First-principles data

The Ti–N complex (Ti_Mg–N_O) in periclase (MgO) (charge -1, spin 1, about C2 symmetry) was studied in DD-PBE0 on HSE06 geometries, where its total spin population on the Mg atoms equals 0.07 electrons, its total spin population on the N atoms equals 0.03 electrons, its total spin population on the O atoms equals 0.22 electrons and its total spin population on the Ti atoms equals 1.67 electrons.
The vacancy–Mg complex (V_O–Mg_Ti) in rutile TiO2 in P42/mnm, tetragonal (charge -1, spin 1/2, about C1 symmetry) was studied in PBEsol on HSE06 geometries, where its total spin population on the Mg atoms equals 0.00 electrons, its total spin population on the O atoms equals 0.02 electrons and its total spin population on the Ti atoms equals 0.98 electrons.
The Si–Mg complex (Si_N–Mg_Si) in β-Si3N4 (charge 0, spin 1/2, on the N site with 3 Si at a mean 1.73 Å, about Cs symmetry) was studied in r²SCAN on HSE06 geometries, where its total spin population on the Mg atoms equals 0.13 electrons, its total spin population on the N atoms equals 0.28 electrons and its total spin population on the Si atoms equals 0.59 electrons.